Simulation summary

compound, symmetry, case, functional, remark, result
Ti6AuIn, "Pm-3, cubic", under 1.5 GPa pressure, WC, "doubtful: the average over energy may be far from the value at the Fermi level itself, and can even change the other way", density of states within about 0.2 eV of the Fermi energy 1.025 states/eV per atom
Rh2CoPtAl4, "R-3m, rhombohedral", "(0001) biaxial strain, ε = +1%", DFT-HSE06, -, density of states within about 0.2 eV of the Fermi energy 0.149 states/eV per atom; spin polarisation in the vicinity of the Fermi level 25.57 %; max. atomic spin moment m_s 1.684 Bohr magnetons
TiAsSe4, P2/m, -, DFT (LDA), -, density of states within about 0.2 eV of the Fermi energy 0.465 states/eV per atom
TaOsAgO6, "P312, trigonal", "under biaxial strain of +2% in the (0001) plane, other dimensions fixed", DFT-PBEsol, -, density of states within about 0.2 eV of the Fermi energy 0.463 states/eV per atom; spin polarisation in the vicinity of the Fermi level 32.16 %; max. atomic spin moment m_s 1.208 Bohr magnetons; strain energy 8.449 meV/atom; mean in-plane normal stress in the tension-positive convention 5.792 GPa
Sr2TiMoO6, "Fm-3m, cubic", -, DFT-HSE06, -, density of states within about 0.2 eV of the Fermi energy 0.275 states/eV per atom; G_VRH 102.9 GPa; E_Hill 263.3 GPa; second-order elastic constant C11 365.6 GPa; second-order elastic constant C12 114.9 GPa; second-order elastic constant C44 90.21 GPa
AuSn4InSb4, "P2, monoclinic", -, rev-vdW-DF2, -, density of states within about 0.2 eV of the Fermi energy 0.487 states/eV per atom
CsIrF6, "R-3m, rhombohedral", +1.5% axial strain along [0001] at fixed cross-section, vdW-DF-C09, "doubtful: the average over energy may be far from the value at the Fermi level itself, and can even change the other way", density of states within about 0.2 eV of the Fermi energy 0.968 states/eV per atom
Ga2NP, "R3m, rhombohedral", under 8 GPa pressure, DFT-r2SCAN, -, density of states within about 0.2 eV of the Fermi energy 0.056 states/eV per atom